First-principles data

RPA+ on r2SCAN's orbitals run on ZrO2, Cr migration by the interstitial mechanism, monoclinic, charge +3, unpaired electrons: 3 (remark: this method missed its lab check) finished: migration barrier along [1 0 1] = 2.38 eV